At the PBEsol level, CdHg$_2$In$_3$Sb$_3$Se$_3$ (Cm, #8) shows a formation energy per atom of -0.20 eV atom⁻¹.